YLuN2 (P-3m1), at 12 GPa by MACE-MPA-0 (machine-learned potential) -> mean atomic volume 13 Å3/atom
PtNiMo2 (Pmm2, no. 25) by SevenNet-0 (machine-learned potential) -> mean atomic volume 15 Å3/atom
Zn6SSe2Te3 (Pm), +1.5% biaxial strain in the (001) plane by Stillinger-Weber (force field) -> strain energy Es 5.011 meV per atom, mean biaxial stress (tension positive) 2.038 GPa
C6H8N3O5Re (P-1) by optB88-vdW (remark: doubtful) -> electron effective mass m* 6.88 m_e